1. Ta in Im-3m, Bi on Ta's site at the ⟨100⟩ edge dislocation, Burgers vector ⟨100⟩, line along ⟨011⟩, glide plane (011), one defect per 9.3 Å of line: RPBE on PBEsol geometries (remark: the same calculation in r2SCAN missed its lab check) dislocation binding energy E<sub>b</sub> (E<sub>b</sub> > 0 means attraction) 0.81 eV
2. iridium in Fm-3m, yttrium replacing iridium at the pure edge (1/2)⟨110⟩ dislocation, Burgers vector 1/2⟨110⟩, line along ⟨112⟩, glide plane (111), one defect per 9.4 Å of line: RPBE on PBEsol geometries (remark: the same calculation in r2SCAN missed its lab check in other metals) dislocation binding energy E<sub>b</sub> (E<sub>b</sub> > 0 means attraction) 3.53 eV
3. tungsten in Im-3m, Ti_W at a ⟨100⟩-type edge dislocation, Burgers vector ⟨100⟩, line along ⟨011⟩, glide plane (011), one defect per 8.9 Å of line: r²SCAN on PBEsol geometries (remark: this method missed its lab check) dislocation binding energy E<sub>b</sub> (E<sub>b</sub> > 0 means attraction) 0.28 eV
4. gallium antimonide in F-43m, sulfur on the antimony sublattice at the Sb-core 90° Shockley partial dislocation, Burgers vector 1/6⟨112⟩, line along ⟨110⟩, glide plane (111), core structure: glide set, with the double-period reconstruction, one defect per 17.3 Å of line: HSE06 on r²SCAN geometries (remark: the same calculation in r2SCAN missed its lab check in Si; includes the potential of a charged line, which depends on the cell; an electronic state is unsure) defect–dislocation interaction energy at E<sub>F</sub> = E<sub>g</sub>/2 above the VBM, attraction counted as positive, charge -1 at the core and +1 in bulk 1.01 eV
5. germanium in Fd-3m, Bi dopant on the Ge lattice site at the Shockley partial with 90° between its line and Burgers vector, Burgers vector 1/6⟨112⟩, line along ⟨110⟩, glide plane (111), core structure: glide set, with the double-period reconstruction, one defect per 16.1 Å of line: r2SCAN (remark: this method missed its lab check in Si) binding energy to the dislocation in charge state +1 (positive = attractive) 0.39 eV
6. gallium phosphide in F-43m, oxygen on the phosphorus sublattice at the P-core Lomer dislocation, Burgers vector 1/2⟨110⟩, line along ⟨110⟩, glide plane (001), core structure: 5/7 ring, one defect per 15.4 Å of line: HSE06 on r²SCAN geometries (remark: the same calculation in r2SCAN missed its lab check in Si; includes the potential of a charged line, which depends on the cell; the crystal between the cell's cores is strongly sheared) binding energy to the dislocation (positive = attractive) at a Fermi level 0.37 eV above the VBM 1.43 eV, binding energy to the dislocation (positive = attractive) at a Fermi level 1.59 eV above the VBM 2.19 eV
7. silicon carbide in F-43m, chromium on the silicon sublattice at the Si-core 90° Shockley partial dislocation, Burgers vector 1/6⟨112⟩, line along ⟨110⟩, glide plane (111), core structure: glide set, with the double-period reconstruction, one defect per 12.3 Å of line: r2SCAN (remark: this method missed its lab check in Si) defect–dislocation interaction energy at E<sub>F</sub> = E<sub>g</sub>/2 above the VBM, attraction counted as positive, charge +1 at the core and 0 in bulk 0.92 eV, binding energy to the dislocation in charge state +1 (positive = attractive) 1.71 eV, binding energy to the dislocation in charge state 0 (positive = attractive) 0.58 eV
8. gallium arsenide in F-43m, Ga-site Cd at the 30° As-core Shockley partial, Burgers vector 1/6⟨112⟩, line along ⟨110⟩, glide plane (111), core structure: glide set, with its core atoms paired along the line, one defect per 16.0 Å of line: dielectric-dependent r²SCAN hybrid on r²SCAN geometries (remark: the same calculation in r2SCAN missed its lab check in Si; includes the potential of a charged line, which depends on the cell) binding energy to the dislocation in charge state -1 (positive = attractive) 0.58 eV